Calculated properties

optB88-vdW on rev-vdW-DF2 geometries gives an ordered monolayer of the thiol C18H38S (R-SH → RS* + H*, R = octadecyl, H* on a surface anion) on bare rutile SnO2(110) (3.11 molecules per nm², 2 per cell) (remark: this kind of calculation missed its lab check; sensitive to the slab's thickness; such changes were mostly too negative) a work function shift ΔΦ on coating (vacuum-level step, excluding band bending) of -1.37 eV.
BEEF-vdW on rev-vdW-DF2 geometries gives an ordered monolayer of the alcohol C8H18O (R-OH → RO* + H*, R = octyl, H* on a surface anion) on bare monoclinic HfO2(-111) (4.58 molecules per nm², 2 per cell) (remark: this kind of calculation missed its lab check; such changes were mostly too negative; protons moved, so the layer isn't quite the equation's product) a work function shift ΔΦ on coating (vacuum-level step, excluding band bending) of -1.42 eV.
optB88-vdW on rev-vdW-DF2 geometries predicts that an ordered monolayer of the alcohol C18H38O (R-OH → RO* + H*, R = octadecyl, H* on a surface anion) on clean α-Al2O3(0001) surface (Γ = 5.11 molecules nm⁻², 1/cell) (remark: this kind of calculation missed its lab check; such changes were mostly too negative) has a work function shift ΔΦ on coating (vacuum-level step, excluding band bending) of 0.92 eV.
rev-vdW-DF2 gives an ordered monolayer of the silanetriol C6H8O3Si (O-H* + R-Si(OH)3 → O-Si(OH)2R* + H2O, R = phenyl) on α-cristobalite SiO2(101) surface with 4.9 single silanol groups per nm² (Γ = 2.45 molecules nm⁻², 1/cell) (remark: this kind of calculation missed its lab check; such changes were mostly too negative; the silanes aren't cross-linked) a work function shift ΔΦ on coating (vacuum-level step, excluding band bending) of 0.23 eV.
optB88-vdW on rev-vdW-DF2 geometries gives an ordered monolayer of the carboxylic acid C3H6O2 (R-COOH → RCOO* + H*, R = ethyl, H* on a surface anion) on bare anatase TiO2(101) (5.17 molecules per nm², 2 per cell) (remark: this kind of calculation missed its lab check; such changes were mostly too negative; protons moved, so the layer isn't quite the equation's product) a work function shift ΔΦ on coating (vacuum-level step, excluding band bending) of -1.74 eV.
r2SCAN+rVV10 on rev-vdW-DF2 geometries predicts that an ordered monolayer of the carboxylic acid C13H26O2 (R-COOH → RCOO* + ½ H2, R = dodecyl) on bare (0001)-oriented cobalt surface (Γ = 5.44 molecules nm⁻², 2/cell) (remark: this kind of calculation missed its lab check; such changes were mostly too negative) has a work function shift ΔΦ on coating of -1.63 eV.
optB88-vdW on rev-vdW-DF2 geometries gives an ordered monolayer of the thiol C10H5F17S (R-SH → RS* + ½ H2, R = 1H,1H,2H,2H-perfluorodecyl) on bare (110)-oriented tantalum surface (Γ = 3.26 molecules nm⁻², 1/cell) (remark: this kind of calculation missed its lab check; such changes were mostly too negative; noisy by about 0.05 eV) a work function shift ΔΦ on coating of -0.09 eV.
rev-vdW-DF2 gives an ordered monolayer of the carboxylic acid C12H25NO2 (R-COOH → RCOO* + ½ H2, R = 11-aminoundecyl) on bare (111)-oriented copper surface (Γ = 4.55 molecules nm⁻², 1/cell) (remark: this kind of calculation missed its lab check; such changes were mostly too negative) a work function shift ΔΦ on coating of -1.96 eV.